Simulation summary

Within r2SCAN+rVV10, antipolar orthorhombic (Pbca) ZrO2 with La on 12.5% of the cation sites and Ta on 12.5% of the cation sites (stress-free, one quasi-random Zr24La4Ta4O64 cell) is found to have an effective coordination number of O of 3.2 and a mean bond distance of O to its bonded neighbours of 2.146 Å.
Within r2SCAN+rVV10, tetragonal (P42/nmc) Hf0.5Zr0.5O2 with Sb on 12.5% of the cation sites and compensating vacancies on 3.12% of the O sites (stress-free, one quasi-random Hf14Zr14Sb4O62 cell) (remark: the tetragonal cell is distorted, and is tetragonal only on average) is found to have an effective coordination number of O of 3.2 and a mean bond distance of O to its bonded neighbours of 2.135 Å.
monoclinic P21/c ZrO2 co-doped with Y (3.12%) and V (3.12%) on the cation sublattice (stress-free, one quasi-random Zr30YVO64 cell) was studied in r2SCAN+rVV10, where its effective coordination number of O equals 3.3 and its mean bond distance of O to its bonded neighbours equals 2.126 Å.
polar o-Hf0.5Zr0.5O2 with 6.25% of the cations replaced by Yb and 1.56% of the O sites left vacant as compensation (stress-free, one quasi-random Hf15Zr15Yb2O63 cell) was studied in r2SCAN+rVV10, where its effective coordination number of O equals 3.4 and its mean bond distance of O to its bonded neighbours equals 2.139 Å.
Within r2SCAN+rVV10, antipolar orthorhombic (Pbca) ZrO2 with Gd on 12.5% of the cation sites and Nb on 12.5% of the cation sites (stress-free, one quasi-random Zr24Gd4Nb4O64 cell) is found to have an effective coordination number of O of 3.3 and a mean bond distance of O to its bonded neighbours of 2.142 Å.
Within r2SCAN+rVV10, tetragonal P42/nmc HfO2 with Ca and Nb substituting 3.12% and 6.25% of the cations, respectively (stress-free, one quasi-random Hf29Nb2CaO64 cell) (remark: the tetragonal cell is distorted, and is tetragonal only on average) is found to have an effective coordination number of O of 3.3 and a mean bond distance of O to its bonded neighbours of 2.131 Å.
Hf0.5Zr0.5O2 + 6.25 at.% Ti (cation basis), orthorhombic Pbca, antipolar (clamped to the polar phase's (111) plane at -2% biaxial strain, in its own lowest orientation, one quasi-random Hf15Zr15Ti2O64 cell) was studied in r2SCAN+rVV10, where its effective coordination number of O equals 3.4 and its mean bond distance of O to its bonded neighbours equals 2.116 Å.
monoclinic (P21/c) ZrO2 with Al on 6.25% of the cation sites and V on 6.25% of the cation sites (stress-free, one quasi-random Zr28Al2V2O64 cell) was studied in r2SCAN+rVV10, where its effective coordination number of O equals 3.1 and its mean bond distance of O to its bonded neighbours equals 2.078 Å.
Within r2SCAN+rVV10, monoclinic (P21/c) Hf0.5Zr0.5O2 with Cd on 9.38% of the cation sites and compensating vacancies on 4.69% of the O sites (stress-free, one quasi-random Zr15Hf14Cd3O61 cell) is found to have an effective coordination number of O of 3.4 and a mean bond distance of O to its bonded neighbours of 2.133 Å.
Within r2SCAN+rVV10, Ca-doped m-Hf0.5Zr0.5O2 (P21/c), 3.12 cat% Ca, with 1.56% compensating O vacancies (clamped to the polar phase's (001) plane at +3% biaxial strain, in its own lowest orientation, one quasi-random Zr16Hf15CaO63 cell) is found to have an effective coordination number of O of 3.4 and a mean bond distance of O to its bonded neighbours of 2.140 Å.
Within r2SCAN+rVV10, rock salt Zn0.67Mg0.33O with Sr on 8.33% of the cation sites (stress-free, one quasi-random Zn28Mg16Sr4O48 cell) is found to have an effective coordination number of O of 5.6 and a mean bond distance of O to its bonded neighbours of 2.139 Å.
Within r2SCAN+rVV10, non-polar orthorhombic Hf0.5Zr0.5O2 (space group Pbcn) doped with 6.25 cat.% Ce (clamped to the polar phase's (001) plane at -1% biaxial strain, in its own lowest orientation, one quasi-random Hf15Zr15Ce2O64 cell) is found to have an effective coordination number of O of 2.9 and a mean bond distance of O to its bonded neighbours of 2.097 Å.
Ca-doped m-Hf0.5Zr0.5O2 (P21/c), 9.38 cat% Ca, with 4.69% compensating O vacancies (stress-free, one quasi-random Zr15Hf14Ca3O61 cell) was studied in r2SCAN+rVV10, where its effective coordination number of O equals 3.3 and its mean bond distance of O to its bonded neighbours equals 2.133 Å.
Within r2SCAN+rVV10, layered hexagonal (held flat) GaN with Mg on 4.17% of the cation sites and O on 4.17% of the anion sites (stress-free, one quasi-random Ga46Mg2N46O2 cell) is found to have an effective coordination number of O of 3.1 and a mean bond distance of O to its bonded neighbours of 1.932 Å.
Within r2SCAN+rVV10, polar o-Hf0.5Zr0.5O2 with 6.25% of the cations replaced by Ba and 3.12% of the O sites left vacant as compensation (stress-free, one quasi-random Hf15Zr15Ba2O62 cell) is found to have an effective coordination number of O of 3.2 and a mean bond distance of O to its bonded neighbours of 2.133 Å.
Within r2SCAN+rVV10, polar orthorhombic (space group No. 29) Hf0.5Zr0.5O2 with Ca on 3.12% of cation sites, compensating V_O on 1.56% and uncompensated V_O on 1.56% of O sites (stress-free, one quasi-random Zr16Hf15CaO62 cell) is found to have an effective coordination number of O of 3.4 and a mean bond distance of O to its bonded neighbours of 2.137 Å.
antipolar orthorhombic (Pbca) Hf0.5Zr0.5O2 with La on 6.25% of the cation sites and compensating vacancies on 1.56% of the O sites (clamped to the polar phase's (001) plane at +1% biaxial strain, in its own lowest orientation, one quasi-random Hf15Zr15La2O63 cell) was studied in r2SCAN+rVV10, where its effective coordination number of O equals 3.4 and its mean bond distance of O to its bonded neighbours equals 2.149 Å.
Within r2SCAN+rVV10, polar orthorhombic (Pca21) Hf0.5Zr0.5O2 with Sr on 3.12% of the cation sites and compensating vacancies on 1.56% of the O sites ((111) film at -2% biaxial strain, one quasi-random Zr16Hf15SrO63 cell) is found to have an effective coordination number of O of 3.4 and a mean bond distance of O to its bonded neighbours of 2.123 Å.
charge-compensated Mg-doped tetragonal Hf0.5Zr0.5O2 (P42/nmc) with Mg on 3.12% of cation sites and vacancies on 1.56% of O sites (clamped to the polar phase's (111) plane at -1% biaxial strain, in its own lowest orientation, one quasi-random Zr16Hf15MgO63 cell) was studied in r2SCAN+rVV10 (remark: the tetragonal cell is distorted, and is tetragonal only on average), where its effective coordination number of O equals 3.4 and its mean bond distance of O to its bonded neighbours equals 2.138 Å.
antipolar orthorhombic (Pbca) Hf0.5Zr0.5O2 doped with 12.5 cat.% Lu, charge-compensated by oxygen vacancies on 3.12% of the O sites (stress-free, one quasi-random Hf14Zr14Lu4O62 cell) was studied in r2SCAN+rVV10, where its effective coordination number of O equals 3.4 and its mean bond distance of O to its bonded neighbours equals 2.142 Å.
the P21/c monoclinic phase of Hf0.5Zr0.5O2 with Si dopants occupying 6.25% of cation sites (stress-free, one quasi-random Hf15Zr15Si2O64 cell) was studied in r2SCAN+rVV10, where its effective coordination number of O equals 3.1 and its mean bond distance of O to its bonded neighbours equals 2.077 Å.
Within r2SCAN+rVV10, antipolar orthorhombic (Pbca) HfO2 with Al on 12.5% of the cation sites and Nb on 12.5% of the cation sites (stress-free, one quasi-random Hf24Al4Nb4O64 cell) is found to have an effective coordination number of O of 3.3 and a mean bond distance of O to its bonded neighbours of 2.090 Å.
(La, Al)-codoped HfO2 in the antipolar Pbca structure (6.25% and 6.25% cation substitution, respectively, with compensating vacancies at 3.12% of O sites) (stress-free, one quasi-random Hf28La2Al2O62 cell) was studied in r2SCAN+rVV10, where its effective coordination number of O equals 3.3 and its mean bond distance of O to its bonded neighbours equals 2.115 Å.
tetragonal (P42/nmc) ZrO2 co-doped with Al on 12.5% and Si on 6.25% of the cation sites, with compensating vacancies on 3.12% of the O sites (stress-free, one quasi-random Zr26Al4Si2O62 cell) was studied in r2SCAN+rVV10, where its effective coordination number of O equals 2.8 and its mean bond distance of O to its bonded neighbours equals 2.029 Å.
Within r2SCAN+rVV10, wurtzite AlN with Ca on 8.33% of the cation sites and O on 8.33% of the anion sites (stress-free, one quasi-random Al44Ca4N44O4 cell) is found to have an effective coordination number of O of 3.2 and a mean bond distance of O to its bonded neighbours of 1.883 Å.
antipolar orthorhombic (Pbca) Hf0.5Zr0.5O2 doped with 6.25 cat.% Y, charge-compensated by oxygen vacancies on 1.56% of the O sites (clamped to the polar phase's (111) plane at +1% biaxial strain, in its own lowest orientation, one quasi-random Hf15Zr15Y2O63 cell) was studied in r2SCAN+rVV10, where its effective coordination number of O equals 3.4 and its mean bond distance of O to its bonded neighbours equals 2.150 Å.
monoclinic P21/c HfO2 co-doped with Y (6.25%) and Nb (6.25%) on the cation sublattice (clamped to the polar phase's (001) plane at 0% biaxial strain, in its own lowest orientation, one quasi-random Hf28Y2Nb2O64 cell) was studied in r2SCAN+rVV10, where its effective coordination number of O equals 3.4 and its mean bond distance of O to its bonded neighbours equals 2.125 Å.
Within r2SCAN+rVV10, Mg:Hf0.5Zr0.5O2, tetragonal P42/nmc, 3.12% cation-site substitution with 1.56% compensating and 3.12% additional uncompensated O-site vacancies (stress-free, one quasi-random Zr16Hf15MgO61 cell) (remark: the tetragonal cell is distorted, and is tetragonal only on average) is found to have an effective coordination number of O of 3.4 and a mean bond distance of O to its bonded neighbours of 2.141 Å.
Within r2SCAN+rVV10, Cr-doped m-Hf0.5Zr0.5O2 (P21/c), 18.8 cat% Cr, with 4.69% compensating O vacancies (stress-free, one quasi-random Hf13Zr13Cr6O61 cell) (remark: the atoms moved further after the cell was relaxed, which leaves some stress) is found to have an effective coordination number of O of 3.3 and a mean bond distance of O to its bonded neighbours of 2.099 Å.
polar o-Hf0.5Zr0.5O2 with 6.25% of the cations replaced by Gd and 1.56% of the O sites left vacant as compensation (clamped to the polar phase's (111) plane at +2% biaxial strain, in its own lowest orientation, one quasi-random Hf15Zr15Gd2O63 cell) was studied in r2SCAN+rVV10, where its effective coordination number of O equals 3.3 and its mean bond distance of O to its bonded neighbours equals 2.151 Å.
P42/nmc-phase Hf0.5Zr0.5O2 whose cation sites are 6.25% Sc and whose anion sites are 3.12% F (stress-free, one quasi-random Hf15Zr15Sc2O62F2 cell) was studied in r2SCAN+rVV10, where its effective coordination number of O equals 3.3, its mean bond distance of O to its bonded neighbours equals 2.141 Å, its effective coordination number of F equals 2.4 and its mean bond distance of F to its bonded neighbours equals 2.165 Å.
antipolar orthorhombic (Pbca) HfO2 co-doped with 3.12 cat.% Lu and 3.12 cat.% Ta (stress-free, one quasi-random Hf30LuTaO64 cell) was studied in r2SCAN+rVV10, where its effective coordination number of O equals 3.4 and its mean bond distance of O to its bonded neighbours equals 2.130 Å.